Simulation summary

the reaction Ir(cyclo[CCH2CH2CHCHCH2CH2CH])* → Ir* + cyclo[CCH2CH2CHCHCH2CH2CH]* on Ir(111) precovered with 3.9 C per nm² (periodic surface cell of 1.03 square nanometres) was studied in rev-vdW-DF2 (remark: the layer rearranges into a higher form than its reference, and a lower one may exist; the search may have missed a lower arrangement of the layer; a lower path may have been missed; DFT didn't follow the whole path), where its breaking Ir-C bond distance at the TS equals 2.49 Å, its magnitude of the imaginary frequency at the transition state in the rigid-slab approximation equals 185 cm-1, its transition-state net Bader charge of the adsorbate equals -0.01 e and its zero-point vibrational energy correction to the forward reaction barrier equals -0.12 eV.